Simulation summary

crystal; case; theory; remark; result
O vacancy that has trapped two H in amorphous In–Ga–Zn oxide of composition In:Ga:Zn = 1:4:1; mean over sites; HSE06 (relaxed in HSE06) + transition-state theory with r²SCAN prefactors; "a learned potential made the glass; not checked against measurements"; log10 of the hop rate (s⁻¹) for the lowest-barrier H jump between metal atoms, charge state 0, 100 °C 1.3
F interstitial in amorphous Ga-Zn-O (Ga:Zn = 2:1); mean over sites; HSE06 + transition-state theory with r²SCAN prefactors; "a learned potential made the glass; not checked against measurements; a lower hop is often missed; one hop doesn't show how mobile it is; leaves out hops that are too fast for the theory, which lowers the mean"; "log10 of the lowest-barrier hop rate per second, charge -1, F moving to another site, at 100 °C 2.4; log10 of the lowest-barrier hop rate per second, charge -1, F moving to another site, at 250 °C 5.3; log10 of the lowest-barrier hop rate per second, charge -1, F moving to another site, at 400 °C 6.9"
an O vacancy in amorphous Sn-Zn oxide (Sn:Zn = 1:1); mean over sites; HSE06 (relaxed in HSE06) + transition-state theory with r²SCAN prefactors; "a learned potential made the glass; not checked against measurements"; "lg(k/s⁻¹) of lowest-barrier vacancy hopping at 100 °C in charge state +2 5.8; lg(k/s⁻¹) of lowest-barrier vacancy hopping at 250 °C in charge state +2 7.8; lg(k/s⁻¹) of lowest-barrier vacancy hopping at 400 °C in charge state +2 9.0"
an O vacancy in amorphous In-Ga oxide (In:Ga = 1:2); mean over sites; HISS + transition-state theory with r²SCAN prefactors; "a learned potential made the glass; not checked against measurements; leaves out hops that are too fast for the theory, which lowers the mean"; "lg(k/s⁻¹) of lowest-barrier vacancy hopping at 100 °C in charge state +2 1.4; lg(k/s⁻¹) of lowest-barrier vacancy hopping at 250 °C in charge state +2 4.5; lg(k/s⁻¹) of lowest-barrier vacancy hopping at 400 °C in charge state +2 6.4"
oxygen vacancy (V_O) in amorphous indium gallium zinc oxide with In:Ga:Zn = 2:3:1; mean over sites; HSE06 + transition-state theory with r²SCAN prefactors; "a learned potential made the glass; not checked against measurements; leaves out hops that are too fast for the theory, which lowers the mean"; lg(k/s⁻¹) of lowest-barrier vacancy hopping at 400 °C in charge state +2 7.8
interstitial H in amorphous In-Ga-Zn oxide (In:Ga:Zn = 1:1:2); mean over sites; DD-PBE0 + transition-state theory with r²SCAN prefactors; "a learned potential made the glass; not checked against measurements; leaves out hops that are too fast for the theory, which lowers the mean"; log10(rate/s⁻¹) at T = 400 °C, Grotthuss-type proton hop from O to O with the lowest barrier, charge +1 8.0
a-SnO2:H_i; mean over sites; HISS + transition-state theory with r²SCAN prefactors; "a learned potential made the glass; not checked against measurements; only 6 of 18 sites gave a value; in r2SCAN it would probably ionise first at some sites"; "log10 of the hop rate (s⁻¹) for the lowest-barrier H jump between metal atoms, charge state -1, 100 °C 0.9; log10 of the hop rate (s⁻¹) for the lowest-barrier H jump between metal atoms, charge state -1, 250 °C 4.3; log10 of the hop rate (s⁻¹) for the lowest-barrier H jump between metal atoms, charge state -1, 400 °C 6.1"